Computed values

Q: What does r²SCAN give for the (221) surface of MgPd2Ga in Fm-3m?
A: The WF is 4.08 eV.

Q: What does PBEsol give for the (30-1) surface plane of Hf2NbMo2C4H in C2/m, monoclinic?
A: The WF is 3.83 eV.

Task: estimate the r²SCAN result for the (312) surface plane of Ti-Ag-Au-Al compound Ti3AgAu2Al3 in Cmcm, orthorhombic.
Answer: WF 4.32 eV

Q: What does r²SCAN give for the (21-30) surface plane of Lu-Ir-Al compound Lu2IrAl3 in P63/mmc, hexagonal?
A: The WF is 3.55 eV.

Q: What does r²SCAN+rVV10 give for the (10-17) surface plane of La4CaO2N3 in R-3m, rhombohedral?
A: The WF is 2.15 eV.

Q: What does r²SCAN give for the (001) surface plane of BaSc2OsGe (barium scandium osmium germanide) in P4/nmm, tetragonal?
A: The WF is 1.79 eV.

Q: What does r²SCAN+rVV10 give for the (110) surface plane of Th3ReC4 (thorium rhenium carbide) in Pmmm, orthorhombic?
A: The WF is 3.51 eV.

Task: estimate the r²SCAN result for the (130) surface plane of ordered Zr3Ge0.5Si0.5 in P-4, tetragonal.
Answer: WF 3.41 eV

Q: What does r²SCAN give for the (100) surface plane of B2 RuHf?
A: The WF is 3.24 eV.

Q: What does PBEsol give for the (151) surface plane of Ti3Al6Ge (titanium aluminum germanide) in Cmmm, orthorhombic?
A: The WF is 4.27 eV.

Task: estimate the r²SCAN result for the (011) surface of Co2Ir3 in C2/m.
Answer: WF 4.67 eV

Q: What does r²SCAN give for the (101) surface plane of Sc2Hf2ZrSi3 (scandium hafnium zirconium silicide) in Cmcm, orthorhombic?
A: The WF is 3.87 eV.

Q: What does r²SCAN give for the (10-11) surface plane of CaGa2Sb2 (calcium gallium antimonide) in R-3m, rhombohedral?
A: The WF is 3.79 eV.

Q: What does r²SCAN give for the (111) surface plane of Ir3Ge7 (iridium germanide) in Im-3m, cubic?
A: The WF is 4.41 eV.

Task: estimate the r²SCAN+rVV10 result for the (0001) surface of Hf2TeI2 in R3m.
Answer: WF 3.03 eV

Task: estimate the r²SCAN result for the (010) surface plane of CaCoSi2 (calcium cobalt silicide) in Cmcm, orthorhombic (without spin polarization).
Answer: WF 2.65 eV

Q: What does r²SCAN give for the (201) surface plane of L10 GaMn in P4/mmm, tetragonal?
A: The WF is 4.30 eV.

Q: What does r²SCAN give for the (11-26) surface plane of Co-Al compound CoAl3 in P63/mmc, hexagonal (without spin polarization)?
A: The WF is 4.51 eV.

Q: What does r²SCAN give for the (023) surface plane of Zr3FeN (zirconium iron nitride) in Cmcm, orthorhombic?
A: The WF is 3.82 eV.

Task: estimate the r²SCAN+rVV10 result for the (010) surface plane of Zr2S (zirconium sulfide) in Pnnm, orthorhombic.
Answer: WF 3.62 eV

Q: What does r²SCAN+rVV10 give for the (0001) surface of Cu3As in P63/mmc?
A: The WF is 4.68 eV.

Task: estimate the r²SCAN result for the (210) surface plane of NiIr3Si2 (nickel iridium silicide) in P-4m2, tetragonal (without spin polarization).
Answer: WF 5.04 eV

Task: estimate the r²SCAN result for the (100) surface plane of LaCo2Si2 (lanthanum cobalt silicide) in P21/c, monoclinic (without spin polarization).
Answer: WF 4.52 eV

Q: What does r²SCAN+rVV10 give for the (0001) surface of CsPtGa2 in P-3m1?
A: The WF is 2.49 eV.

Q: What does r²SCAN give for the (01-12) surface of Ti2Os in P-3m1?
A: The WF is 3.99 eV.

Q: What does r²SCAN give for the (010) surface plane of Mn4GeP in Pnma, orthorhombic?
A: The WF is 4.05 eV.

Q: What does r²SCAN give for the (131) surface of PdPtInPb in Cmcm?
A: The WF is 4.40 eV.

Task: estimate the r²SCAN result for the (20-21) surface plane of Sc-Ga compound ScGa3 in P63/mmc, hexagonal.
Answer: WF 4.12 eV

Task: estimate the rev-vdW-DF2 result for the (010) surface plane of La3In2Se5 (lanthanum indium selenide) in Cmmm, orthorhombic.
Answer: WF 4.33 eV

Q: What does r²SCAN give for the (111) surface plane of Zr-Ir-Pt compound ZrIrPt2 in P4/mmm, tetragonal?
A: The WF is 5.01 eV.

Q: What does r²SCAN give for the (010) surface plane of Ba-Ni-Ga compound BaNi5Ga3 in Pmma, orthorhombic (without spin polarization)?
A: The WF is 1.38 eV.

Q: What does PBEsol give for the (132) surface plane of TiAlCS2 in Cmcm, orthorhombic?
A: The WF is 5.28 eV.